| formula | symmetry | case | theory | result |
|---|---|---|---|---|
| Cu₄Al | No. 166 | (101̄1) surface, 9.0 Å slab | LDA | work function 4.57 eV |
| TiNbSi4 | F222 | Mn substituting for Ti, 1 in 6 | PBE | density of states within about 0.4 eV of the Fermi level 0.326 states/eV per atom; spin polarisation near the Fermi level 3.40 %; net spin moment of the cell 2.028 μB; largest spin moment on one atom 1.911 μB |